DFT results

According to r2SCAN on HSE06 geometries, Li on Zn's site next to Si on Ga's site in InGaZnO4 [P2/m] (Ga and Zn ordered in rows, charge +1, spin 1/2, about C1 symmetry, nucleus: Zn with 4 O at 1.97 to 2.03 Å, 2.03 Å from the atom with the most spin) has a quadrupole coupling constant of ⁶⁷Zn of 12.2 MHz and a N↑ − N↓ in the atom's Voronoi cell of 0.003 electrons.
At the r2SCAN on HSE06 geometries level, a zinc vacancy (V_Zn) in wurtzite zinc oxide [P63mc] (charge +1, spin 3/2, about C3v symmetry, nucleus: Zn with 4 O at 1.96 to 1.98 Å, 3.58 Å from the atom with the most spin, mean of 3 alike) shows a quadrupole coupling constant of ⁶⁷Zn of -1.04 MHz and a N↑ − N↓ in the atom's Voronoi cell of 0.002 electrons.